Computed values

When a C atom (bonded to 2 O and C) of intact adsorbed acetic acid on amorphous HfO$_2$ with 6.7 F atoms/nm² (0.84 nm⁻² coverage) is calculated with PBEsol ΔSCF on r²SCAN+rVV10 geometries (remark: not checked against measurements; one small patch, and a learned potential made the glass; the surface is metastable, as it has a lower form; at best metastable, as a reacted form is lower; a bond of the surface opens; less sure, as electrons probably drifted into a level that the hole pulls down), the core-level C 1s binding-energy shift (relative to C bonded to 2 O and C in gaseous AcOH) is -0.11 eV.
When AlAs in F$\bar{4}$3m, cubic ((111)[11$\bar{2}$] shear at a constant hydrostatic pressure of 4 GPa, other stress components relaxed, stress and strain relative to the hydrostatic state) is calculated with r2SCAN meta-GGA, the lowest phonon frequency (over a small supercell's wavevectors without the translations, negative if imaginary, at 31.5% shear strain) is 2.37 THz.
We ran rev-vdW-DF2 on the band of the Si-H stretch of SiH bonded to three Si (4 modes per cell) beside the reacting site before the step SiCl4(g) → SiCl3* + Cl* (at two bonded surface atoms (bare Si and bare Si)) on H-terminated Si(110) (apart from the reaction site) (supercell cross-section 1.3 nm²) and found that its mean length of the stretching bonds is 1.508 Å.
We ran harmonic transition-state theory on optB88-vdW//rev-vdW-DF2 on the formation of RhCl(PF3)* and PF3* from RhCl(PF3)2* on rhodium (111) precovered with CO at an areal density of 7.6 × 10¹⁴ cm⁻² (1.57 nm² cell) (remark: the same calculation in rev-vdW-DF2 missed its lab check on clean surfaces' barriers; the barrier may be too high, as the path starts above the reactants' lowest state; an earlier saddle may be higher; may be too fast, as any rise to the separated fragments isn't counted) and found that its log10 of the forward rate constant in s⁻¹ (200 °C) is 7.1, its log10 of the forward rate constant in s⁻¹ (300 °C) is 8.0, its log10 of the forward rate constant in s⁻¹ (400 °C) is 8.7 and its log10 of the reaction probability per collision from the gas (300 °C, if the layer doesn't block it) is 0.0.
When diamond (Fd-3m) with Te on 1.56% of the C sites (2.8×10²¹ cm⁻³) (periodic array of neutral dopants, at the undoped r2SCAN lattice, site symmetry 3m, no spin-orbit coupling) is calculated with LAK on r²SCAN geometries (remark: not checked against measurements; another form is close in energy, and other methods may prefer it), the theoretical mean energy of the impurity band in the gap (above the valence band edge) is 3.89 eV, the theoretical bottom of the impurity band in the gap (above the valence band edge) is 3.42 eV, the theoretical top of the impurity band in the gap (above the valence band edge) is 4.11 eV, the filling of the impurity band in the gap is 100 %, the share on Te of the impurity band in the gap is 36 % and the share on Te's neighbors of the impurity band in the gap is 32 %.
We ran rev-vdW-DF2 on the band of the bend of OH bonded to Hf and Si (the higher in wavenumber of 2 such; one mode per cell) at the reacting site after the step Hf-O-H* + InMe3 → Hf-O-InMe2* + CH4 (earlier: HfCl4 binds at O-H and loses Cl as HCl, then H2O replaces the grafted group's Cl with OH, releasing HCl (three times)) on α-cristobalite SiO2(101) with 4.9 single silanols per nm² (1.6 nm² cell) (remark: such values missed their lab check in r2SCAN+rVV10; the product may have lower forms) and found that its harmonic wavenumber is 950 cm-1.
When the gas-phase oxygen transfer NiCl2 + N2O → NiOCl2 + N2 is calculated with ωB97M-V//ωB97X-D3(BJ) (remark: this method missed its lab check on transition metals' reaction enthalpies), the reaction enthalpy at 298 K is 85.1 kJ/mol, the Gibbs energy of reaction at 100 °C and 1 bar is 74.7 kJ/mol, the Gibbs energy of reaction at 200 °C and 1 bar is 71.7 kJ/mol, the Gibbs energy of reaction at 300 °C and 1 bar is 68.5 kJ/mol and the Gibbs energy of reaction at 400 °C and 1 bar is 65.4 kJ/mol.
When gaseous TaOCl (name: chlorooxotantalum) is calculated with binary-encounter-Bethe (BEB) theory on G0W0 levels//ωB97X-D3(BJ) (remark: not checked against measurements; a ground state's spin is unsure; spin-contaminated; lacks the spin-orbit correction), the total electron-impact ionization cross section at 70 eV is 10.1 Å², the total electron-impact ionization cross section at 100 eV is 9.76 Å², the total electron-impact ionization cross section at 200 eV is 7.73 Å², the total electron-impact ionization cross section at 500 eV is 4.55 Å² and the total electron-impact ionization cross section at 1000 eV is 2.76 Å².
We ran DFT (PBEsol) on an isolated S adatom on Pd(111) (remark: the same calculation in r2SCAN+rVV10 missed its lab check on barriers) and found that its hopping diffusion barrier in the easiest direction is 0.394 eV.
We ran r²SCAN on HSE06 geometries on Nb substituting for Si in β-Si$_3$N$_4$ in P6$_3$/m, hexagonal (charge -1, spin 1, about Cs symmetry, nucleus: Nb with 5 N at 1.96 to 2.60 Å, part of the defect and with the most spin) (remark: transition-metal guests' couplings missed their lab check; the orbital term is left out, and may be large; in a test radical the isotropic part was over 25% off the all-electron value) and found that its axial ⁹³Nb hyperfine coupling b (A∥ = a + 2b) is 29.7 MHz.
When an O atom (in C4H13AlNO; bonded to H and Al; accepting an H bond from O) of the adsorbed product of the step O-AlH2(NEtMe2)* + H2O → O-AlH(OH)(NEtMe2)* + H2 (earlier: AlH3(NEtMe2) binds at O-H and loses H as H2) on hydroxyl-covered (0001) face of alpha-Al$_2$O$_3$ bearing 15.3 bridged OH groups per square nanometre (0.73 nm⁻² coverage) is calculated with r²SCAN ΔSCF on r²SCAN+rVV10 geometries (remark: its lab check passed, but had no case like this; the product may have lower forms), the core-level O 1s binding energy (from the vacuum level of the adsorbate-free surface, calibrated to one measured line) is 534.86 eV, the core-level O 1s binding-energy shift (relative to the substrate's own line) is 0.62 eV, the initial-state part of the O 1s shift (relative to the substrate's own line) is -0.18 eV and the final-state (screening) part of the O 1s shift (relative to the substrate's own line) is 0.80 eV.
We ran r2SCAN meta-GGA on an O atom (bonded to 1 In and 2 Ga; 2.93 Å from the defect) at an O vacancy holding one H (charge +1; as H on metal; the missing O was bonded to 1 In and 2 Ga; nearest metals Ga at 1.9 Å, Ga at 2.1 Å, In at 2.2 Å, Ga at 3.6 Å and Ga at 3.6 Å) in amorphous In-Ga oxide (In:Ga = 1:5) (remark: such values missed their lab check; a learned potential made the glass) and found that its quadrupole coupling C_Q of ¹⁷O is 4.85 MHz and its field-gradient asymmetry η is 0.48.
When an Al atom (bonded to 1 H at 1.69 Å and 4 O at 1.82 to 1.92 Å; bonded to the added H; 0.3 Å into the amorphous Al2O3 from the interface) at an O vacancy with added 2 H (charge +2; 1.8 Å into the amorphous Al2O3 from the interface) in a stack of amorphous Al$_2$O$_3$/amorphous SiO$_2$ heterostructure is calculated with HSE06 ΔSCF (remark: atoms' shifts narrowly missed their lab check; one small model of the interface; includes a wider rearrangement of the stack; the frozen core made Al's shifts 12% off in test molecules), the core-level Al 2p binding-energy shift (relative to the same atom without the defect) is 1.62 eV.
We ran HISS on N on O's site near the interface of amorphous Al2O3 on amorphous InGaZn4O7 (2.2 Å into the amorphous InGaZn4O7 from interface 1, at a site bonded to 4 Zn, Fermi level at the VBM of amorphous InGaZn4O7, against N2 molecules and O2 molecules) (remark: one site in one model; not checked against measurements) and found that its formation energy (charge +1) is 3.68 eV, its formation energy (charge 0) is 4.81 eV and its formation energy (charge -1) is 7.14 eV.
When a Si atom (bonded to 3 Si at 2.32 to 2.36 Å and 1 Ge at 2.39 Å; 3.9 Å from the defect's centre; 6.3 Å into the Si0.75Ge0.25 from the interface) at a Ge vacancy (charge -1; spin moment 1 μB; 6.3 Å into the Si0.75Ge0.25 from the interface) in a stack of SiO$_2$ on strained Si$_{0.75}$Ge$_{0.25}$(001) lattice-matched in plane to Si is calculated with r²SCAN ΔSCF on HSE06 geometries (remark: atoms' shifts narrowly missed their lab check; one small model of the interface; the alloy is an ordered stand-in; the mean of any spin-split line; the frozen core made Si's shifts 12% too large in test molecules), the core-level Si 2p binding-energy shift (relative to the mean line inside the Si0.75Ge0.25 without the defect) is -0.59 eV.
We ran r2SCAN meta-GGA on Ca migration by the vacancy mechanism in cubic Sc2O3 in Ia-3 (path: the lowest for long-range travel, on Sc's site, paired with a vacancy of Sc, charge -4) (remark: the pair may not be bound; not checked against measurements) and found that its migration barrier is 2.47 eV.
We ran LAK on r²SCAN geometries on a Ga atom (bonded to 4 O; 3.43 Å from the defect) at an O vacancy (charge +2; the missing O was bonded to 2 In and 1 Ga; nearest metals Ga at 2.0 Å, In at 2.5 Å, In at 3.0 Å, In at 3.2 Å and Ga at 3.4 Å) in amorphous In-Ga oxide (In:Ga = 3:1) (remark: such values missed their lab check; a learned potential made the glass; includes a lasting rearrangement of the glass) and found that its quadrupole coupling C_Q of ⁷¹Ga is 19.8 MHz.
We ran RPBE on Mg solute atom at the [1$\bar{1}$0]-axis Σ3 symmetric tilt CSL boundary on the (112) plane of bcc W (one solute per 0.74 nm² of boundary area) (remark: the same calculation in r2SCAN missed its lab check) and found that its segregation energy from a substitutional site in bulk W (negative if bound) (most stable site) is -0.07 eV.
When Mg substituting for Hf in HfZrO$_4$ in Pc, monoclinic (polar orthorhombic phase, Hf and Zr in alternate (001) planes, charge -1, C1 symmetry, atom: the defect's Mg, with 7 O as neighbours) is calculated with r2SCAN meta-GGA, the on-site force constant (stiffest axis, with all other atoms held) is 9.99 eV/Å², the on-site force constant (middle axis, with all other atoms held) is 7.14 eV/Å² and the on-site force constant (softest axis, with all other atoms held) is 5.47 eV/Å².
When a single W adatom at an A step (with a square microfacet) of Zr(0001) is calculated with RPBE (remark: the adatom is metastable, as it's lower once it enters or rearranges the surface; the program warned about an electronic state; the slab's magnetism may be an artefact), the energy at the step's foot relative to the terrace is -1.381 eV.
We ran HSE06 on r²SCAN+rVV10 geometries on tetragonal (P42/nmc) HfO$_2$ co-doped with 6.25 at.% Y and 6.25 at.% V (cation basis) (cell and ions relaxed to zero stress, single Hf$_{28}$Y$_2$V$_2$O$_{64}$ SQS cell) (remark: not checked against measurements; the tetragonal cell is distorted, and is tetragonal only on average) and found that its theoretical band gap (counting any defect levels) is 3.8 eV.
We ran DD-PBE0 on HSE06 geometries on Sr substituting for Ga in β-Ga$_2$O$_3$ (charge 0, spin 1/2, on the Ga site with 6 O at a mean 2.00 Å, about C1 symmetry, nucleus: Ga with 6 O at 1.93 to 2.08 Å, 3.25 Å from the atom with the most spin) (remark: a lower, rearranged state exists; the isotropic part lacks core polarization) and found that its isotropic ⁶⁹Ga hyperfine coupling a is -26.7 MHz and its axial ⁶⁹Ga hyperfine coupling b (A∥ = a + 2b) is 0.36 MHz.
When the Mo/o-Hf$_{0.5}$Zr$_{0.5}$O$_2$/Mo stack in short circuit ((001)-oriented Pca2_1 film, (110)-oriented metal) (8 cation planes thick, ordered alloy, bcc Mo strained to fit the film, abrupt single-domain model, polarization counted from cubic fluorite, polarized from bottom to top, with one added O atom in the bottom electrode, one per 79 Å², neutral cell, planes counted from the interface that the polarization points away from) is calculated with r²SCAN+rVV10 (remark: not checked against measurements), the defect-induced band shift relative to the Fermi level in cation plane 1 is -0.08 eV, the defect-induced band shift relative to the Fermi level in cation plane 2 is -0.23 eV, the defect-induced band shift relative to the Fermi level in cation plane 3 is -0.19 eV, the defect-induced band shift relative to the Fermi level in cation plane 4 is -0.14 eV, the defect-induced band shift relative to the Fermi level in cation plane 5 is -0.11 eV and the defect-induced band shift relative to the Fermi level in cation plane 6 is -0.08 eV.
When the reaction H* + H* → H2(g) (recombinative desorption) at two neighbouring top atoms (Ga-H and Ga-H) on In$_{0.25}$Ga$_{0.75}$N(0001) with adsorbed H (θ(H) = 3/4, in-plane cell area 1.11 nm²) is calculated with rev-vdW-DF2//r²SCAN+rVV10 (remark: r2SCAN+rVV10 missed its lab check on barriers; one random arrangement of the alloy), the activation barrier is 2.24 eV and the reverse barrier (from the adsorbed products) is 0.33 eV.
We ran r2SCAN meta-GGA on a Ga atom (bonded to 5 O; 3.04 Å from the defect) at interstitial H (charge +1; as a hydroxyl; nearest metals Ga at 2.4 Å, In at 2.6 Å, In at 2.6 Å, In at 2.7 Å and In at 2.9 Å) in amorphous In-Ga oxide (In:Ga = 1:1) (remark: not checked against measurements; a learned potential made the glass; without the cell's charged background, about 0.2 eV higher per unit of positive charge; with the core hole its sign may differ) and found that its initial-state Ga 1s binding-energy shift (relative to its element's mean in the defect-free film) is -0.12 eV and its initial-state Ga 1s binding-energy shift (relative to the same atom without the defect) is 0.10 eV.
We ran LC-ωPBE-D3(BJ)/SMD//B3LYP-D4 on the reaction of the OH⁻ anion with TaO(OH)$_2$–OTaO(OH)$_2$ (model compound for Ta$_2$O$_5$) that cleaves the Ta–O linkage in water (1 explicit waters beyond the reactants, c(etchant) = 1 mol/L, hydrolysis) (remark: this method missed its lab check; the change with temperature is unreliable; the metal has fewer neighbors than in many solids, so may react far more easily than its film; the metal may hold too few waters; with so few waters the barrier may be far off; ωB97M-V's barriers on metals are below measured ones; forms with a further bridge, which can be much lower, were left out) and found that its log10 of the Eyring rate per bond in s⁻¹ (80 °C, 1 mol/L of etchant) is 5.5.
We ran harmonic transition-state theory on optB88-vdW//rev-vdW-DF2 on CH$_3$NCH* → CH$_2$NCH* + H* on Si-terminated IrSi(011) (b < a < c) with 7.6 Si nm⁻² preadsorbed (cell cross-section 1.57 nm^2) (remark: the same calculation in rev-vdW-DF2 missed its lab check on clean surfaces' barriers; the surface itself rearranges) and found that its log10 of the forward rate constant in s⁻¹ (200 °C) is 1.5, its log10 of the forward rate constant in s⁻¹ (300 °C) is 3.4, its log10 of the forward rate constant in s⁻¹ (400 °C) is 4.7 and its log10 of the backward rate constant in s⁻¹ (300 °C, per site at unit coverages) is 5.8.
When Fe substituting for Ga next to Sn substituting for Ga in wurtzite GaN (charge +1, spin 5/2, about Cs symmetry, nucleus: Ga with 4 N at 1.94 to 1.95 Å, 3.19 Å from the atom with the most spin, mean of 2 alike) is calculated with HSE06 hybrid DFT, the quadrupole coupling eQVzz/h of ⁶⁹Ga is -2.67 MHz, the field-gradient asymmetry η is 0.53, the net spin on the atom (in its Voronoi cell) is 0.009 electrons, the net s spin on the atom (in its PAW sphere) is 0.002 electrons, the net p spin on the atom (in its PAW sphere) is 0.004 electrons and the net d spin on the atom (in its PAW sphere) is 0.004 electrons.
When gas-phase ligand exchange between Co(TMEDA)Cl$_2$ and SiH$_2$Cl$_2$ to give CoH(TMEDA)Cl and SiHCl$_3$ (tmeda: tetramethylethylenediamine) is calculated with ωB97M-V//ωB97X-D3(BJ) (remark: not checked against measurements), the reaction enthalpy at 298 K is 86.0 kJ/mol, the Gibbs energy of reaction at 100 °C and 1 bar is 83.4 kJ/mol, the Gibbs energy of reaction at 200 °C and 1 bar is 82.2 kJ/mol, the Gibbs energy of reaction at 300 °C and 1 bar is 80.8 kJ/mol and the Gibbs energy of reaction at 400 °C and 1 bar is 79.3 kJ/mol.
We ran r²SCAN with a full core hole on an O atom (neighbours Ga at 1.87 Å (which has 4 O), Zn at 1.97 Å (4 O), Zn at 2.00 Å (4 O), Zn at 2.17 Å (4 O)) in amorphous Ga-Zn oxide (Ga:Zn = 1:2) (defect-free, quenched sample 1, 1 eV broadening, energy scale calibrated to ZnO's measured peak) (remark: not checked against measurements; a learned potential made the glass) and found that its peak cross-section of the O K-edge absorption (1st of 3 peaks) is 1.36 Mb, its peak cross-section of the O K-edge absorption (2nd of 3 peaks) is 0.67 Mb and its peak cross-section of the O K-edge absorption (3rd of 3 peaks) is 0.51 Mb.
When the removal of one surface atom as CBr4(g) on initially bare 4H-SiC(11-20), after adsorbing 7.5 Br per nm² (1.07 nm² cell) is calculated with RPBE//r²SCAN+rVV10 (remark: not checked against measurements; an upper bound), the removal energy (at the easiest site found, with any ligands taken from the surface) is 4.80 eV.
We ran rev-vdW-DF2 on the reaction Zr(CH3O)(MeCp)(CH3)* → Zr(CH3O)(CH3)* + (MeCp)* on Al-terminated D023-ZrAl3(110) (remark: this method missed its lab check; the barrier may be too low, as DFT didn't follow the whole path; a much lower path may exist) and found that its activation barrier from the adsorbed reactant is 1.47 eV.